Computed values

According to PBEsol, TaGe (space group No. 194) (remark: without LO-TO splitting) has a highest optical phonon frequency at Γ of 305 cm^-1. According to EAM (force field), CuZr (space group No. 221) has an average volume per atom of 16.2 Å³/atom. At the HSE06@PBE level, GaAl₂Sb₃ (space group No. 44) (ε_[010] = -2%, uniaxial) shows a calculated minimum vertical band gap of 1.270 eV. According to PET-OMAD-S (machine-learned potential), PbZnSeTe (space group No. 160) has a wavenumber of the lowest-lying optical phonon at the Brillouin zone centre (negative if imaginary) of 50.76 cm^-1. As measured, unstrained CdS (P63mc) has a band gap of 2.42 eV (bulk). According to PBEsol, hexagonal cadmium sulphide (-1% biaxial strain parallel to (101̄0)) has a calculated minimum vertical band gap of 1.085 eV. At the PBEsol level, Sc₂AlP₃ (space group No. 187) (under 2.5 GPa pressure) shows a density of states within about 0.2 eV of the Fermi energy of 0.191 states/eV per atom. According to LDA, SnSi₂Ge₃ (space group No. 8) has a ΔE relative to the Cm ordered structure (44% unlike pairs) of 4.921 meV/atom. According to PBE+D3(BJ), Al₈Te₂Se₅S (space group No. 6) (ε_[100] = +3%, uniaxial) has an average volume per atom of 26.2 Å³/atom.